First-principles data

Within HSE06 fit to orders, Monte Carlo, Ge2V2O7 [C2/c, #15] (transition: Néel) is found to have a Néel temperature by the fit to orders in HSE06 of 25 K. NaInSi2O6 pyroxene was studied in r2SCAN+rVV10, where its density equals 4.18 g/cm³, its energy above competing phases equals -28 meV/atom and its cohesive energy equals 5.74 eV/atom. As measured, it has a density of 4.13 g/cm³ (pyroxene, calculated from X-ray cell). Within HSE06, Mg2CdTeSe2 [Cmc2_1, #36] is found to have a computed band gap of 2.77 eV. scandium(III) sulfide [C2/m, #12] was studied in r2SCAN, where its magnetic moment equals 0.00 μB per atom. Co2TiSi (cobalt titanium silicide) [Fm-3m, #225] was studied in r2SCAN, where its shear modulus equals 117 GPa and its Young's modulus equals 299 GPa. Within r2SCAN+U, nickel orthosilicate spinel is found to have a formation energy of -2.05 eV per atom. Measurements on it find a formation enthalpy of -328 kcal/mol, or -2.03 eV/atom (spinel, 298 K). The (131) surface of Zr3HgO (zirconium mercury oxide) [Cmcm, #63] was studied in r2SCAN, where its surface energy equals 1.67 J/m². Ag4As2O5 [Pnna, #52] was studied in r2SCAN, where its density equals 6.37 g/cm³, its energy above competing phases equals 106 meV/atom and its cohesive energy equals 3.54 eV/atom.